Simulation summary

formula	case	theory	remark	energy at the top of the minimum-energy path relative to the unreacted neutral site and isolated H2 [eV]
O vacancy near the amorphous La2O3/amorphous SiO2 interface	1.8 Å into the amorphous La2O3 from interface 1, total charge 0, reaction: the O vacancy + H2 → 2 H on its cations	r2SCAN+rVV10	one path at one site in one model; the top is that of the reactants' approach, before the bond breaks; a lower spin state wasn't relaxed; not checked against measurements	0.08